With r2SCAN+rVV10, we obtain for KTl2CaCl5 (Cmc21) a mean Bader charge (K) of 0.85 e, a mean Bader charge (Tl) of 0.74 e, a mean Bader charge (Ca) of 1.60 e and a mean Bader charge (Cl) of -0.79 e.
Calculations on YIrIn (P-62m) with r²SCAN yield a mean Bader charge (Y) of 1.72 e, a mean Bader charge (Ir) of -1.88 e and a mean Bader charge (In) of 0.16 e.
With r²SCAN, we obtain for EuNi2P2 (I4/mmm) a mean Bader charge (Eu) of 1.37 e, a mean Bader charge (Ni) of 0.03 e and a mean Bader charge (P) of -0.72 e.
Calculations on Sc2GaAl3 (Fmmm) with r²SCAN yield a mean Bader charge (Sc) of 1.35 e, a mean Bader charge (Ga) of -1.90 e and a mean Bader charge (Al) of -0.27 e.
With r2SCAN+rVV10, we obtain for C13H14Cl2CoN2 (Imm2) a mean Bader charge (N) of -1.21 e, a mean Bader charge (H) of 0.16 e, a mean Bader charge (Co) of 1.17 e, a mean Bader charge (C) of 0.03 e and a mean Bader charge (Cl) of -0.69 e.
With r²SCAN, we obtain for NaCu2(SeO4)2(OH)2 (C2/m) a mean Bader charge (Na) of 0.92 e, a mean Bader charge (Cu) of 1.35 e, a mean Bader charge (H) of 0.64 e, a mean Bader charge (Se) of 2.95 e and a mean Bader charge (O) of -1.08 e.
Calculations on AlOF (P2_1/c) with r²SCAN yield a mean Bader charge (Al) of 2.60 e, a mean Bader charge (O) of -1.70 e and a mean Bader charge (F) of -0.91 e.
Calculations on SrCrN2 (Cmce) with r²SCAN yield a mean Bader charge (Sr) of 1.52 e, a mean Bader charge (Cr) of 1.52 e and a mean Bader charge (N) of -1.52 e.
With r2SCAN+rVV10, we obtain for FrGdSe4 (P4/nbm) a mean Bader charge (Fr) of 0.80 e, a mean Bader charge (Gd) of 1.83 e and a mean Bader charge (Se) of -0.66 e.
With r2SCAN+rVV10, we obtain for Y5Ir2Te2 (Cmce) a mean Bader charge (Y) of 1.63 e, a mean Bader charge (Ir) of -2.59 e and a mean Bader charge (Te) of -1.48 e.
Calculations on thortveitite-type In2Si2O7 with r²SCAN yield a mean Bader charge (In) of 2.06 e, a mean Bader charge (Si) of 3.34 e and a mean Bader charge (O) of -1.54 e.
Calculations on Y4MgNi (F-43m) with r²SCAN yield a mean Bader charge (Y) of 0.97 e and a mean Bader charge (Ni) of -2.54 e.
Calculations on Ba4LaIr3O12 (C2/m) with r²SCAN yield a mean Bader charge (Ba) of 1.62 e, a mean Bader charge (La) of 2.08 e, a mean Bader charge (Ir) of 1.75 e and a mean Bader charge (O) of -1.15 e.
Calculations on ordered K0.75Na0.25Br (Cmmm) with r2SCAN+rVV10 yield a mean Bader charge (K) of 0.83 e, a mean Bader charge (Na) of 0.89 e and a mean Bader charge (Br) of -0.85 e.
With r²SCAN, we obtain for Pd4Cu3Au2 (C2/m) a mean Bader charge (Pd) of -0.10 e, a mean Bader charge (Cu) of 0.32 e and a mean Bader charge (Au) of -0.28 e.
Calculations on MnNpSe3 (Cmcm) with r²SCAN yield a mean Bader charge (Mn) of 1.19 e, a mean Bader charge (Np) of 1.87 e and a mean Bader charge (Se) of -1.02 e.